Computed values

Fe2Ni3, thin (100)-oriented layer, ≈7-Å-thick layer, film plane {211} in the underlying cubic frame
functional: PBEsol
density of states N(E) averaged over approximately EF ± 0.2 eV: 1.057 states/eV per atom
spin polarisation in the vicinity of the Fermi level: -66.76 %
highest spin moment of any atom: 2.879 μ_B

cubic Al3Ag in Pm-3m
functional: PBE
density of states N(E) averaged over approximately EF ± 0.2 eV: 0.341 states/eV per atom
avg. Fermi velocity vF: 12.94 10⁵ m/s